First-principles data

[r²SCAN] Ba2Mg17 (space group R-3m), r2SCAN structure: ⟨vF⟩ = 4.84 ×10⁵ m/s
[CCSD(T)//ωB97X-D3(BJ)] the gas-phase dissociative ionization e⁻ + CF3Br → CF2Br⁺ + F + 2 e⁻: thermodynamic energy threshold E_thr at 0 K = 13.56 eV
[ωB97M-V//r2SCAN+rVV10] surface-fluorinated α-Al₂O₃(0001), 15.3 F nm⁻², ligand transfer F* + BCl3 → Cl* + BFCl2, which hands Cl to a top Al atom (originally bonded to 3 O and 3 F; already with 2 Cl in place of as many F), 1.37 nm² cell (remark: r2SCAN+rVV10 missed its lab check on barriers; a lower path may exist; a surface atom is also pulled from its site): forward activation barrier starting from the adsorbed reactant = 2.11 eV, transition state energy with respect to the separated reactants = 1.75 eV, reverse activation barrier relative to the adsorbed products = 0.62 eV, effective barrier including desorption, defined as the largest rise from any state to a later state = 2.11 eV
[r2SCAN+rVV10//rev-vdW-DF2] cyclo[C(CH)CHCHCHCH] on the Ni termination of δ-Ni₂Si(100) (cell axes b < a < c) (remark: the same calculation in rev-vdW-DF2 missed its lab check): E_f (vs. CH₄(g), H₂(g)) = 6.72 eV
[r²SCAN] alpha-TeO₂ (space group No. 92), point defect Si_{O} (remark: this charge state isn't settled): Si–O nearest-neighbour bond length for charge -1 = 1.61 Å, silicon displacement from the lattice site in the -1 charge state = 1.90 Å
[r2SCAN+rVV10//rev-vdW-DF2] the reaction CH3CHC(O)CHCHCCH* + O* → CH2CHC(O)CHCHCCH* + OH* on Mo(110) (remark: the same calculation in rev-vdW-DF2 missed its lab check): activation energy relative to the separately adsorbed reactants = 1.44 eV
[HSE06-D3(BJ)//r2SCAN+rVV10] adsorbate-free Si(001)-2×1 with SB steps in the rebonded configuration, reaction SiH3CH3(g) → SiH2CH3* + H* (dissociative adsorption) at the two atoms of the upper terrace's last dimer (bare Si and bare Si), 4.73 nm² cell (remark: not checked against measurements; the steps were kept buckled, though a level form with spins is lower in some methods): energy of the product relative to the separated reactants = -2.30 eV
[r2SCAN with HSE06 band edges] InAl7N8 (space group Cm), C on Al's site, an ordered alloy, on the 4b site with 4 N neighbours at a mean 1.89 Å, with chemical potentials relative to the elements of 0 eV for C and -3.06 eV for Al (remark: an unsure finite-size correction; not checked against measurements): energy of formation for net charge -3 with the electron chemical potential at the VBM = 18.07 eV
[r2SCAN+rVV10] tetragonal (P42/nmc) Hf0.5Zr0.5O2 with Y on 6.25% of the cation sites and compensating vacancies on 1.56% of the O sites, clamped to the polar phase's (001) plane at -1% biaxial strain, in its own lowest orientation, one quasi-random Hf15Zr15Y2O63 cell (remark: not checked against measurements): pseudocubic lattice parameter, shortest axis = 5.004 Å, intermediate pseudocubic lattice parameter = 5.103 Å, longest pseudocubic lattice constant = 5.210 Å
[ωB97M-V/SMD//B3LYP-D4] the aqueous cleavage of the Si-P bond of SiH2(OH)-PH2 (a cluster model of phosphorus-doped silicon) by F⁻, 3 further explicit waters, etchant at 1 mol/L, associative path (remark: this method missed its lab check): electronic energy of the reactant complex relative to the isolated reactants = -41.4 kJ mol⁻¹, electronic energy of the Si–F bond-forming first transition state with respect to the separated reactants = -28.8 kJ mol⁻¹, electronic energy of the first intermediate (adduct) relative to the separated reactants = -42.0 kJ mol⁻¹, ΔE(TS2, Si–P cleavage) relative to separated reactants = -19.0 kJ mol⁻¹, Eel(INT2, bond cleaved, new group on the center) − Eel(separated reactants) = -26.6 kJ mol⁻¹, third-step (H transfer) transition-state electronic energy relative to the reactants at infinite separation = -13.9 kJ mol⁻¹
[PBEsol] polar orthorhombic (Pca21) HfO₂ with Ti on 12.5% of the cation sites, (001) film at 0% biaxial strain, one quasi-random Hf28Ti4O64 cell, single domain, axis 1 the long one and 3 along the polarization as counted from fluorite (remark: not checked against measurements): C11 = 320 GPa, C22 = 382 GPa, C33 = 372 GPa, C23 = 116 GPa, C13 = 82 GPa, C12 = 118 GPa
[RPBE//rev-vdW-DF2] the reaction CH3CH(CH3)CHC(CH3)CH3* → CH3C(CH3)CHC(CH3)CH3* + H* on Ru(10-15): activation energy (Ea) relative to the adsorbed reactant state = 0.17 eV, ETS − E(gas-phase reactant) = -0.17 eV
[DLPNO-CCSD(T)/CBS//B3LYP-D4 plus ωB97M-V/SMD solvation] the aqueous cleavage of the Si-Cl bond of SiCl(OH)2-Cl by acid hydrolysis with H3O⁺, 3 further explicit waters, etchant at 1 mol/L, associative path (remark: this method missed its lab check; probably too high, as the hydronium must stay beside the bond): ΔG‡(25 °C, largest rise from reactants or any earlier minimum) = 72.0 kJ mol⁻¹, common logarithm of the transition-state theory (TST) rate per bond per second in 1 molar etchant at 25 °C = 0.2
[DD-PBE0] O at an interstitial site in amorphous In-Ga oxide (In:Ga = 3:1 at. ratio), at a site where it rests at charge 0 as a peroxide ion, with O bonded to In at 2.13 Å, In at 2.32 Å, In at 2.38 Å, and O bonded to In at 2.14 Å, In at 2.15 Å, Fermi level at the conduction band minimum, against ½O2 (remark: a learned potential made the glass; not checked against measurements, and a related check on crystals missed; one site in one model; includes a lasting rearrangement of the glass): E_f (q = -2) = -1.18 eV
[rev-vdW-DF2] splitting of chemisorbed TaI₂ into adsorbed TaI and an iodine adatom on Al-terminated Al₃Ta(110) (remark: this method missed its lab check): activation energy (Ea) relative to the adsorbed reactant state = 0.68 eV
[r2SCAN with HSE06 band edges] cubic BN, point defect La_{B} (remark: not converged with the cell's size; less sure for a partly filled d or f shell; an unsure finite-size correction; the host's gap may be too narrow): (2+/+) double donor level above the valence band = 0.58 eV, (2+/+) double donor level below the conduction band = 5.21 eV
[HSE06] rutile SnO₂, Al_{Sn}–V_{O} pair, charge +2, spin 1/2, about Cs symmetry, nucleus: Sn with 6 O at 2.04 to 2.08 Å, 4.63 Å from the atom with the most spin (remark: the isotropic part lacks core polarization): isotropic ¹¹⁹Sn hyperfine coupling constant A_iso = 13.2 MHz, A_dip(¹¹⁹Sn) (A∥ = A_iso + 2A_dip) = 0.32 MHz
[PBEsol (partly with r2SCAN force constants) + T-matrix and Boltzmann transport] AlN, point defect Ti_{Al}, charge +1, no free-carrier scattering, 1e20 defects/cm³, averaged over directions (remark: the same calculation in r2SCAN missed its lab check on dopants that give free carriers; the defect's scattering is probably a little low): κ_lat at 300 K with the defect modeled as a pure force-constant perturbation = 264 W m-1 K-1
[r2SCAN+rVV10] initially bare Si0.5Ge0.5(100), with buckled dimers (p(2×2)), after adsorbing 9.8 F per nm², reaction F(g) → F(surface), 1.23 nm² cell (remark: this method missed its lab check on metals; a rebuilt layer, which a real surface needn't reach; one random arrangement of the alloy): integral reaction energy at this coverage, averaged from zero coverage = -5.39 eV
[PBE0-D3(BJ)] gas-phase reaction ZnEt2(NH3) → ZnEt2 + NH3 (remark: not checked against measurements): BDE_298 = 31.1 kJ mol⁻¹, reaction entropy ΔSr (298 K, 1 bar) = 135 J/(mol K)
[CCSD(T)//PBE0-D3(BJ)] the gas-phase reaction Li(NEt2) → LiH + EtN=CHMe (remark: not checked against measurements): 298 K reaction enthalpy = 140.9 kJ mol⁻¹
[r2SCAN+rVV10//rev-vdW-DF2] adsorbed SiHOCH₃ on the silicon-terminated (210) surface of HfSi (indexed with b < c < a) (remark: the same calculation in rev-vdW-DF2 missed its lab check): ΔE_form (ref. CH₄(g), H₂O(g), SiH₄(g), H₂(g)) = -0.61 eV
[r2SCAN-D4/SMD//B3LYP-D4] the aqueous oxidation of the Si-Sb bond of SiH2(OH)-SbH2 (a cluster model of antimony-doped silicon) by H2O2, 3 further explicit waters, etchant at 1 mol/L, multistep oxidation (remark: this method missed its lab check; the change with temperature is unreliable): common logarithm of the transition-state theory (TST) rate per bond per second in 1 molar etchant at 80 °C = 0.7
[r2SCAN molecular dynamics] monolayer of MoS2, with one top S in 16 missing, recoil ejection of S from the surface, kick along the outward normal to the S atom, which has 3 S-Mo bonds to the surface and is outermost, 1.40 nm² cell at 0 K (remark: not checked against measurements): residual outward Ek of escaped S (est., E_recoil = 6.603 eV) = 0.21 eV, residual outward Ek of escaped S (est., E_recoil = 8.825 eV) = 2.53 eV
[r²SCAN] non-crystalline In–Ga–Zn oxide with [In]:[Ga]:[Zn] = 4:2:3, Zn atom (bonded to 4 O at 1.93 to 2.06 Å), defect-free, quenched sample 4 (remark: such values missed their lab check; a learned potential made the glass): ⁶⁷Zn quadrupole coupling constant (C_Q) = 23.7 MHz, η (EFG) = 0.74
[HSE06] CsCl-type MgPd (space group Pm-3m), r2SCAN structure (remark: the lattice has imaginary phonons at 295 K in one or more functionals): G/A (ballistic) across (001) = 0.874 ×10¹⁵ S/m², G/A (ballistic) across (110) = 0.909 ×10¹⁵ S/m², G/A (ballistic) across (111) = 0.985 ×10¹⁵ S/m²
[r²SCAN] low-density amorphous InGaZnO₄ (5.53 g/cm³), O atom (neighbours Ga at 1.87 Å (which has 4 O), In at 2.15 Å (5 O), In at 2.19 Å (5 O); 2.86 Å from the defect) at an O vacancy (charge 0; the missing O was bonded to 3 In; nearest metals In at 1.8 Å, In at 2.3 Å, In at 2.3 Å, Ga at 3.6 Å and Zn at 3.6 Å) (remark: such values missed their lab check; a learned potential made the glass; the sign means little, as η is near 1): ¹⁷O quadrupolar coupling constant C_Q = -4.07 MHz, η (EFG) = 0.90
[HSE06-D3(BJ)//r2SCAN+rVV10] Cu₂O(100) with 5.6 bridging OH/nm² (model of native copper oxide), reaction Ru(tmm)(CO)3 → Ru(tmm)(CO)2* + CO (Ru(tmm)(CO)3 = tricarbonyl(trimethylenemethane)ruthenium) at a full inhibitor layer of acetylacetone (enol) (bound by Hacac + OH* → C5H7O2* + H2O; 2.8 per nm²), 1.43 nm² cell (remark: not checked against measurements; a higher saddle may lie on the way; from a constrained structure, not a true saddle; the constraint may raise the top): ETS relative to the separated reactants = 2.83 eV, ETS − EIS, with the adsorbed state as initial state (IS) = 3.28 eV, change in transition-state energy on inhibition, inhibited minus uninhibited, most favourable site on each surface = 1.81 eV
[PBE0-D3(BJ)//ωB97X-D3(BJ)] gas-phase dissociation InF3(thf) → InF3 + THF, thf: tetrahydrofuran (remark: not checked against measurements): BDE at 0 K = 1.28 eV
[PBE0-D3(BJ)//ωB97X-D3(BJ)] the gas-phase dissociation CoF(CO)3 → Co(CO)3 + F (remark: not checked against measurements; a ground state's spin is unsure): BDE at 0 K = 4.11 eV
[PBEsol] 3-atom Ru cluster on β-Si₃N₄(101̄0) with 4.5 NH₂ and 4.5 NH per nm², unreacted with the surface (remark: the same calculation in r2SCAN+rVV10 missed its lab check; may include a change of the surface itself; rests on an intact structure that is metastable against reacting with the surface): energy of the heaped or upright form less the flat-lying form = 0.04 eV
[rev-vdW-DF2] reaction CH₂C(CH)O* + O* → CH₂C(C)O* + OH* on the Rh(111) surface (remark: not checked against measurements): reaction energy E_rxn, non-interacting separate adsorbates = 0.19 eV